| Crystal | System | Method | Remark | Initial-state ΔBE(Ga 1s) vs. the Ga mean in the defect-free film [eV] |
|---|---|---|---|---|
| low-density non-crystalline InGaZnO4 (mass density 4.75 g/cm³) | Ga atom (neighbours O at 1.81, 1.81, 1.89 and 1.89 Å; nearest metal Ga at 3.05 Å), defect-free, quenched sample 8 | r2SCAN | not checked against measurements; a learned potential made the glass | -0.07 |